A surface Zn atom (bonded to 4 O; 1.7 Å below the adsorbate-free surface's top heavy atom) beside intact adsorbed SiH3(NiPr2) on bare amorphous InGaZnO4 (coverage 0.86 per nm²) was studied in HSE06 ΔSCF on r2SCAN+rVV10 geometries (remark: its lab check passed, but had no case like this; one small patch, and a learned potential made the glass; partly dissociated, with a bond stretched by over 18%; at best metastable, as a reacted form is lower; a bond of the surface opens), where its Zn 2p3/2 CLS relative to the substrate component equals 0.02 eV.
the dissociation of gaseous Co(CO)2(NO)(PH3)⁻ into Co(CO)2(PH3)⁻ and NO was studied in ωB97M-V//ωB97X-D3(BJ) (remark: not checked against measurements; the double hybrid and the other functionals disagree; spin-contaminated), where its dissociation energy D_0 equals 1.68 eV.
Within transition-state theory on optB88-vdW//r2SCAN+rVV10, the reaction O-H* + Ru(tmm)(CO)3 → O-Ru(CO)3(tmm·H)* (Ru(tmm)(CO)3 = tricarbonyl(trimethylenemethane)ruthenium) at a full inhibitor layer of (dimethylamino)trimethylsilane (bound by SiMe3(NMe2) + H* → SiC3H9* + C2H7N; 2.7 per nm²), less one molecule per cell, on a-MoO3 with 4.1 OH/nm² (Mo native oxide model) (A = 1.46 nm², P = 10 Pa) (remark: not checked against measurements; a structure isn't fully relaxed; from a constrained structure, not a true saddle; one patch of a glass that a learned potential made; the product can fall back, so it assumes a further step that takes 1 s; with estimated vibrations) is found to have a log₁₀ of the net reaction rate per surface site (s⁻¹) at 150 °C, side reactions ignored of -0.2, a log₁₀ of the net reaction rate per surface site (s⁻¹) at 250 °C, side reactions ignored of -2.7 and a log₁₀ of the net reaction rate per surface site (s⁻¹) at 350 °C, side reactions ignored of -4.4.
Within r2SCAN + T-matrix and Boltzmann transport, a substitutional Y impurity at the C site in 4H-SiC (4H crystal with 1E20 cm-3 defects of charge +2 and spin 2S = 1, Y sitting off the k-type C lattice site, carrier-phonon scattering omitted) (remark: this method missed its lab check on dopants that give free carriers; leaves out scattering by the defect's spin or reorientation) is found to have a mean inverse phonon lifetime at 2 THz from the defect mass difference alone of 0.64 ns⁻¹, a mean inverse phonon lifetime at 3 THz from the defect mass difference alone of 4.4 ns⁻¹, a mean inverse phonon lifetime at 4 THz from the defect mass difference alone of 24 ns⁻¹, a mean inverse phonon lifetime at 6 THz from the defect mass difference alone of 340 ns⁻¹, a mean inverse phonon lifetime at 8 THz from the defect mass difference alone of 100 ns⁻¹ and a mean inverse phonon lifetime at 12 THz from the defect mass difference alone of 70 ns⁻¹.